Computed values

gas-phase dissociative electron attachment e⁻ + WCl5(NEtMe) → WCl4(NEtMe) + Cl⁻ by PBE0-D3(BJ)//ωB97X-D3(BJ) (remark: not checked against measurements) → thermodynamic threshold energy at 0 K -1.26 eV
H_i in a-Ga2O3, 180-atom supercell, sample 2 by HSE06 + transition-state theory with r2SCAN prefactors (remark: a learned potential made the glass; the activation energy is too high, to judge by measurements) → activation energy for defect diffusion (charge +1, 100–400 °C) 1.23 eV, log10 of the diffusion prefactor in cm²/s (charge +1, 100 to 400 °C) -1.2